| compound | space group | theory | result |
|---|---|---|---|
| CuFeCr2O7 | P1 | r²SCAN+U | magnetic moment at the Cu site 0.63 μB; magnetic moment at the Fe site 3.88 μB |
| CoNi9Ga2 | P4/mmm | DFT-r2SCAN | magnetic moment at the Co site 2.11 μB |
| monoclinic Sc2Ti3Ge4 | P2_1/c | DFT-r2SCAN | magnetic moment at the Sc site 0.09 μB |
| rhombohedral Gd2Fe17C3 | R-3m | DFT-r2SCAN | magnetic moment at the Gd site -7.07 μB; magnetic moment at the C site -0.14 μB |
| CaYZnIn | P4mm | DFT-r2SCAN | magnetic moment at the Y site 0.11 μB |
| monoclinic Cs2HgOsF6 | C2/m | DFT-r2SCAN | magnetic moment at the Os site 1.01 μB |
| cubic VFeCoSn | F-43m | DFT-r2SCAN | magnetic moment at the V site -0.68 μB; magnetic moment at the Fe site 1.89 μB; magnetic moment at the Co site 1.20 μB |
| cubic Ta4Rh2N | Fd-3m | DFT-r2SCAN | magnetic moment at the Rh site 0.26 μB |
| tetragonal KLiPa2Se5 | I4/mcm | r²SCAN+rVV10 | magnetic moment at the Pa site 0.86 μB |
| rhombohedral Ba7Nb(BO3)6 | R-3 | DFT-r2SCAN | magnetic moment at the Nb site 0.51 μB |
| orthorhombic Y6NiS4 | Cmcm | DFT-r2SCAN | magnetic moment at the Ni site 0.07 μB |
| cubic PuHfF6 | Fm-3m | DFT-r2SCAN | magnetic moment at the Pu site 5.10 μB; magnetic moment at the Hf site 0.03 μB |
| orthorhombic NaAmGeO4 | Pnma | DFT-r2SCAN | magnetic moment at the Am site 5.36 μB |
| triclinic Fr3Pu2Cl8 | P-1 | r²SCAN+U | magnetic moment at the Pu site 5.09 μB |
| monoclinic Na2Pa2PuSe6 | C2/m | r²SCAN+rVV10 | magnetic moment at the Pa site 1.11 μB; magnetic moment at the Pu site 5.12 μB |
| rhombohedral Zr2FeAl3 | R-3m | DFT-r2SCAN | magnetic moment at the Zr site -0.28 μB; magnetic moment at the Fe site 2.60 μB |